Calculated properties

compound & case & theory & remark & result \\
\hline
amorphous In-Ga-Zn oxide (In:Ga:Zn = 3:1:1) & O atom (neighbours Ga at 1.79 Å (which has 4 O), In at 2.06 Å (4 O), Zn at 2.08 Å (5 O); 3.28 Å from the defect) at an O vacancy holding one H (charge -1; as H on metal; the missing O was bonded to 3 In and 1 Ga; nearest metals Ga at 1.6 Å, In at 1.8 Å, In at 2.3 Å, In at 2.7 Å and In at 3.4 Å) & LAK on r²SCAN geometries & such values missed their lab check; a learned potential made the glass; metals trap two of the electrons, and in HSE06 such forms are almost never as stable as charge +1 & NQCC C_Q for ¹⁷O 4.67 MHz; asymmetry η$_Q$ of the quadrupole coupling tensor 0.66 \\
amorphous In-Zn mixed oxide with a molar In-to-Zn ratio of 1:5 & O atom (bonded to 1 In and 3 Zn; 2.68 Å from the defect) at an O vacancy holding one H (charge -1; as H on metal; the missing O was bonded to 1 In and 3 Zn; nearest metals Zn at 1.6 Å, Zn at 1.9 Å, In at 2.1 Å, Zn at 2.5 Å and Zn at 3.1 Å) & HSE06 on r²SCAN geometries & such values missed their lab check; a learned potential made the glass; it may ionize in a larger cell; metals trap two of the electrons, and in HSE06 such forms are almost never as stable as charge +1 & NQCC C_Q for ¹⁷O 2.17 MHz \\